Compound; Space group; Case; Theory; Remark; Result
theta-Al2O3; C2/m, #12; vacancy on the O sublattice (V_{O}), charge -1, spin 1/2, on the O site with 3 Al at a mean 1.79 Å, about Cs symmetry, nucleus: O with 3 Al at 1.75 to 1.87 Å, 5.73 Å from the atom with the most spin; r²SCAN on HSE06 geometries; -; "eQV_zz/h at the ¹⁷O nucleus 3.25 MHz; atomic spin population (Voronoi partitioning) 0.027 electrons"
melt-quenched amorphous InGaZnO4 (quench rate 270 K/ps); -; "In atom (bonded to 6 O; to 5 O without the defect; 3.98 Å from the defect) at an O vacancy (charge +2; the missing O was bonded to 2 Ga and 1 Zn; nearest metals Ga at 2.1 Å, Ga at 2.7 Å, Zn at 2.7 Å, Ga at 3.4 Å and Zn at 3.9 Å)"; LAK on r²SCAN geometries; "such values missed their lab check, which had only other elements; a learned potential made the glass"; indium-115 quadrupolar coupling C_Q -230 MHz
free-standing (111) slab of polar orthorhombic (Pca21) Hf0.5Zr0.5O2 with 5 cation layers; -; polar axis c, Hf and Zr in alternate planes, at +1.5% biaxial strain, with 1 × (OH⁻ added on the positive face and H⁺ added on the negative face) per 47 Å² cell; r²SCAN+rVV10; not checked against measurements; "average M–(μ_2-OH) bond length at the P− surface 2.21 angstrom; mean q_Bader of OH bound to 2 cations (P− surface) -0.71 e"
TiCl3⁺ formation from gas-phase TiCl4 (e⁻ + TiCl4 → TiCl3⁺ + Cl + 2e⁻); -; -; r²SCAN-D4//ωB97X-D3(BJ); not checked against measurements; thermochemical onset at 0 K 12.82 eV